{"formula": "bare β-Si3N4(0001)", "case": "C atom (bonded to 3 C) of intact adsorbed Pt(MeCp)Me3, coverage 0.67 per nm²", "xc": "r²SCAN+rVV10", "remark": "the surface is metastable, as it has a lower form; partly dissociated, with a bond stretched by over 18%; at best metastable, as a reacted form is lower", "shortest bond length C-C [Å]": 1.36, "longest bond length C-C [Å]": 1.49, "height above the adsorbate-free surface's top heavy atom [Å]": 3.6}